Computed values

Calculations on Ti(CH3)(NH)Cl3* on N/Ti-terminated TiN(100) with rev-vdW-DF2 yield a Ti-N bond length within the adsorbate of 1.85 Å.
Calculations on the reaction HF(g) → HF(surface, split or whole) on otherwise clean (10-10) surface of β-Si3N4 at an adsorbed HF coverage of 0.8 nm⁻² (1.32 nm² supercell) with rev-vdW-DF2//r2SCAN+rVV10 (remark: not checked against measurements; a rebuilt layer, which a real surface needn't reach) yield a mean reaction energy (from zero up to this coverage) of -4.44 eV.
Calculations on the gas-phase reaction Ru(chd)(CO)3 → Ru(CO)3 + chd (chd: 1,3-cyclohexadiene) with optB88-vdW//PBE0-D3(BJ) (remark: not checked against measurements) yield a reaction enthalpy at 298 K of 249.3 kJ/mol.
Calculations on the step along [1-11] on the (110) surface of NiAl (Pm-3m) (unreconstructed, one layer high, from the vicinal (5 4 -1) surface with terraces 10.5 Å wide) with DFT-PBEsol yield a lowering of the step energy by relaxation (per period) of 158 meV, a number of missing neighbours per period (within 2.98 Å, beyond the terraces') of 4, a step period of 4.96 Å and a step height of 2.02 Å.
With DFT-HSE06, we obtain for a Ge-on-Ga substitution (Ge_Ga) in cubic GaAs (q = +1) a distance from Ge to As (the 4 nearest As) of 2.46 Å and a stretching force constant between Ge and As (the 4 nearest As) of 6.6 eV/Å².
Calculations on a Sn-on-B substitution (Sn_B) in h-BN with DFT-HSE06 (remark: the host's gap may be too narrow; this method missed its lab check) yield a transition level above valence band (+1/0) of 2.45 eV, a transition level below conduction band (+1/0) of 3.06 eV, a transition level above valence band (0/-1) of 2.81 eV and a transition level below conduction band (0/-1) of 2.70 eV.
With DFT-r2SCAN, we obtain for layered hexagonal (held flat) GaN with Zn on 25% of the cation sites and Si on 25% of the cation sites (stress-free, one quasi-random Ga24Zn12Si12N48 cell) (remark: not checked against measurements) a lattice constant a of 3.252 Å and a lattice constant c of 4.694 Å.
With CCSD(T)//ωB97X-D3(BJ), we obtain for the reaction C3F3(g) + e⁻ → CF2C⁺(g) + CF(g) + 2e⁻ (parent molecule: trifluoropropargyl radical) (remark: not checked against measurements) a thermochemical threshold energy at 0 K of 15.96 eV.
Calculations on gaseous GaH2(NHtBu) (name: (tert-butylamido)dihydridogallium) with ωB97M-V//ωB97X-D3(BJ) (remark: the ion is at best metastable) yield a Ga 4p share of the extra electron's orbital in the relaxed anion of 61 %, a Ga 4s share of the extra electron's orbital in the relaxed anion of 13 %, a N 2p share of the extra electron's orbital in the relaxed anion of 10 %, a H 1s share of the extra electron's orbital in the relaxed anion of 8 %, a share of the extra electron's orbital in the relaxed anion that lies outside the free atoms' occupied shells of 6 % and a root-mean-square radius of the extra electron's orbital in the relaxed anion of 2.2 Å.
With detailed balance with unit sticking on optB88-vdW//rev-vdW-DF2, we obtain for SiH3CH2CHCH2 adsorbed on Si-terminated CoSi2(111) (remark: the same calculation in rev-vdW-DF2 missed its lab check on binding energies) a log10 of the desorption rate constant in s⁻¹ (200 °C) of 12.1, a log10 of the desorption rate constant in s⁻¹ (300 °C) of 13.1 and a log10 of the desorption rate constant in s⁻¹ (400 °C) of 13.8.
Calculations on the appearance of F⁺ from gaseous GeHF under electron impact (co-products: GeH + 2 e⁻) with PBE0-D3(BJ)//ωB97X-D3(BJ) (remark: not checked against measurements) yield a thermochemical threshold energy at 0 K of 22.59 eV.
Calculations on the reaction MoH2Cp2* → MoH2(cyclo[CCHCHCHCH])(Cp)* + H* on Mo(110) precovered with 1.1 (Cp) per nm² (supercell area of 1.75 nm²) with harmonic transition-state theory on rev-vdW-DF2 (remark: this method missed its lab check on clean surfaces' barriers; may be too fast, as any rise to the separated fragments isn't counted) yield a log10 of the reaction probability per collision from the gas (300 °C, if the layer doesn't block it) of 0.0.
With ωB97M-V/SMD//B3LYP-D4 with no outer waters and a literature proton hydration energy, we obtain for the aqueous half-reaction [Co(NH3)6]³⁺ + e⁻ ⇌ [Co(NH3)6]²⁺ (remark: this method missed its lab check; the method's mean absolute error on like measurements is 0.49 V) a standard reduction potential vs SHE of 0.59 V.
With RPBE, we obtain for the Σ3 (11-1)/(-1-15)[1-10] asymmetric tilt grain boundary in L12 Al3Sc (remark: not checked against measurements) a work of separation of 1.70 J/m².
Calculations on a surface Ge atom (bonded to 3 Ge, and to Cl of the adsorbate; 0.6 Å below the adsorbate-free surface's top heavy atom; one of 2 alike) beside the adsorbed product of the step HfCl4 → HfCl3* + Cl* on bare Ge(100), with buckled dimers (p(2×2)) (coverage 0.78 per nm²) with r2SCAN+rVV10 (remark: the product may have lower forms) yield a shortest bond length Ge-Ge of 2.46 Å, a longest bond length Ge-Ge of 2.52 Å and a bond length Ge-Cl (to the adsorbate) of 2.20 Å.
With r2SCAN + a Boltzmann size-effect model, we obtain for Ru2B3 (P63/mmc) ((11-20) top surface, current along [1-100], single crystal with fully diffuse surfaces) (remark: not checked against measurements; its bulk resistivity comes from a calculation that missed its lab check) a square-wire resistivity at 295 K (5 nm wide) of 28.9 μΩ cm, a square-wire resistivity at 295 K (10 nm wide) of 16.4 μΩ cm and a square-wire resistivity at 295 K (20 nm wide) of 10.1 μΩ cm.
With transition-state theory on HSE06-D3(BJ)//r2SCAN+rVV10, we obtain for MoO2Cl2 adsorbed on a full inhibitor layer of methanethiol (bound by MeSH + OH* → CH3S* + H2O; 4.5 per nm²), less one molecule per cell, on a-Al2O3 with an OH site density of 7.2 sites/nm² (1.11 nm² periodic slab, gas held at 10 Pa) (remark: not checked against measurements; one patch of a glass that a learned potential made; the slab has a lower form; with estimated vibrations) a log10 of the equilibrium fractional coverage by the intact molecule, ignoring reactions (400 °C) of -2.7.
With transition-state theory on rev-vdW-DF2//r2SCAN+rVV10, we obtain for the reaction O-H* + Ru(chd)(CO)3 → O-Ru(CO)3(chd·H)* (Ru(chd)(CO)3 = tricarbonyl(1,3-cyclohexadiene)ruthenium) on amorphous Ta2O5 with 4.7 OH per nm² (1.27 nm² cell, gas at 10 Pa) (remark: this method missed its lab check on sticking probabilities; one patch of a glass that a learned potential made; the slab has a lower form; with estimated vibrations) a Arrhenius activation energy of the reaction from the adsorbed state (250 °C) of 1.38 eV, a log10 of the rate constant of the reaction from the adsorbed state in s⁻¹ (250 °C) of -1.8 and a log10 of the forward rate per site in s⁻¹, ignoring the reverse reaction (250 °C) of -7.9.
Calculations on the reaction O-H* + Ir(acac)3 → O-Ir(acac)2* + Hacac (Ir(acac)3 = tris(acetylacetonato)iridium) at a full inhibitor layer of (dimethylamino)trimethylsilane (bound by SiMe3(NMe2) + H* → SiC3H9* + C2H7N; 2.8 per nm²), less one molecule per cell, on a-SiO2 with an OH site density of 4.1 sites/nm² (1.45 nm² periodic slab, gas held at 10 Pa) with transition-state theory on rev-vdW-DF2//r2SCAN+rVV10 (remark: not checked against measurements; from a constrained structure, not a true saddle; one patch of a glass that a learned potential made; the slab has a lower form; the top may be a constrained point on the way into the layer; with estimated vibrations) yield a Arrhenius activation energy of the reaction from the adsorbed state (250 °C) of 2.19 eV, a log10 of the rate constant of the reaction from the adsorbed state in s⁻¹ (250 °C) of -10.6, a log10 of the reverse rate constant in s⁻¹ (250 °C) of 5.1 and a log10 of the reaction probability per collision (250 °C) of -24.0.
With DFT-r2SCAN, we obtain for (O2)_i in a-InZnO (In:Zn = 1:3) (charge -1, as a superoxide ion, with O bonded to Zn at 2.30 Å, and O bonded to Zn at 2.03 Å, Zn at 2.09 Å) (remark: a learned potential made the glass) a O-O bond length of 1.319 Å, a highest harmonic wavenumber of the defect's atoms, with the host held of 1189 cm-1 and a mean Bader charge of that O of -0.41 e.
Calculations on an O atom (bonded to 3 In and 1 Zn; 3.10 Å from the defect) at interstitial H (charge -1; as H on metal; nearest metals Zn at 1.6 Å, In at 1.9 Å, In at 2.9 Å, Zn at 3.1 Å and In at 3.5 Å) in non-crystalline In-Zn oxide of metal composition In:Zn = 5:1 with LAK on r2SCAN geometries (remark: such values missed their lab check; a learned potential made the glass; usually not the lowest form at this charge) yield a quadrupole coupling C_Q of ¹⁷O of 1.29 MHz.
Calculations on gaseous La(iPrCp)2 (name: bis(isopropylcyclopentadienyl)lanthanum) with ωB97X-D3(BJ) yield a Hirshfeld charge on the La atom of 0.46 e, a Hirshfeld charge on each isopropylcyclopentadienyl ligand of -0.23 e, a Hirshfeld spin population on the La atom of 0.77 and a Hirshfeld spin population on each isopropylcyclopentadienyl ligand of 0.11.
With harmonic transition-state theory on optB88-vdW//rev-vdW-DF2, we obtain for the H-elimination step SiHN(C(CH3)(NCH3))(CH3)(ad) → SiN(C(CH3)(NCH3))(CH3)(ad) + H(ad) on Co(0001) (remark: the same calculation in rev-vdW-DF2 missed its lab check on barriers) a log10 of the forward rate constant in s⁻¹ (200 °C) of 8.8, a log10 of the forward rate constant in s⁻¹ (300 °C) of 9.5, a log10 of the forward rate constant in s⁻¹ (400 °C) of 10.0 and a log10 of the backward rate constant in s⁻¹ (300 °C, per site at unit coverages) of 7.6.
Calculations on the gas-phase reaction BH2(iPr) → BH3 + propene with transition-state theory on ωB97M(2)//PBE0-D3(BJ) (remark: not checked against measurements; the saddle lies below the separated products) yield a log10 of the high-pressure rate constant in s⁻¹ (200 °C) of 3.7, a log10 of the high-pressure rate constant in s⁻¹ (300 °C) of 5.6 and a log10 of the high-pressure rate constant in s⁻¹ (400 °C) of 6.7.